1. Ti₃Fe₃Sn₂ (P-6m2, #187): MACE-MPA-0 (machine-learned potential) (remark: without LO-TO splitting) highest phonon wavenumber at q = 0 (without LO–TO splitting) 184 cm-1